The As–N complex (As(Si)–N(O)) in alpha-quartz SiO2 (charge +1, spin 1/2, about C1 symmetry, nucleus: O with 2 Si at 1.60 to 1.62 Å, 2.67 Å from the atom with the most spin) was studied in r2SCAN on HSE06 geometries, where its ¹⁷O C_Q equals -4.99 MHz and its Voronoi atomic spin population ρ equals 0.051 electrons.
Within PBEsol on HSE06 geometries, an In-for-Al substitution in α-Al2O3 (R-3c) (charge -1, spin 1/2, about C3 symmetry, nucleus: O with 4 Al at 1.80 to 2.03 Å, 4.23 Å from the atom with the most spin, mean of 3 alike) (remark: this charge is never the stable one; the sign means little, as η is near 1) is found to have a ¹⁷O C_Q of -2.11 MHz.
Within r2SCAN on HSE06 geometries, Cr on Hf's site in monoclinic HfO2 (P21/c) (charge +1, spin 1/2, about C1 symmetry, nucleus: O with 1 Cr at 2.07 Å and 3 Hf at 2.17 to 2.29 Å, 2.07 Å from the atom with the most spin) is found to have a ¹⁷O C_Q of -2.70 MHz and a Voronoi atomic spin population ρ of 0.002 electrons.
A S-for-O substitution in InGaZnO4 (P2/m) (Ga and Zn ordered in rows, charge +1, spin 1/2, on the O site with 2 Ga and 2 Zn at a mean 2.03 Å, about Cs symmetry, nucleus: O with 1 Ga at 1.87 Å and 2 Zn at 1.99 to 2.00 Å, 2.78 Å from the atom with the most spin, mean of 2 alike) was studied in r2SCAN on HSE06 geometries (remark: this charge is never the stable one), where its ¹⁷O C_Q equals 3.58 MHz and its Voronoi atomic spin population ρ equals 0.092 electrons.